* tetragonal In₆TiZrSc₄ (I4/mmm, no. 139): HISS volume 21.8 Å³/atom
* monoclinic Hg₃Se₂Te (C2, no. 5): PBEsol+SOC (remark: doubtful: the gap is so narrow that the bands may be inverted) hole mass (harmonic mean over directions) 0.428 m_e
* tetragonal Zn₄BeTe₅ (I4̄m2, no. 119): SOGGA volume 26.4 Å³/atom
* monoclinic SnAgCuY₂ (Pm, no. 6): DFT-r2SCAN volume 22.5 Å³/atom
* rhombohedral Zn₂CdMgS₄ (R3m, no. 160): DFT-r2SCAN (remark: without LO-TO splitting) top optical phonon 388 cm-1
* monoclinic Be₂Ge₂PBiAs₂ (C2, no. 5): DFT-r2SCAN energy of formation -0.12 eV/atom
* rhombohedral AgAuBr₆ (R3̄, no. 148): HISS mean electron mass 0.78 m_e
* monoclinic Zn₄Au₄Y₂CaSr (C2/m, no. 12), +1.2% biaxial strain in the (001) plane: MACE-MPA-0 (machine-learned potential) (remark: without LO-TO splitting) top optical phonon 158 cm-1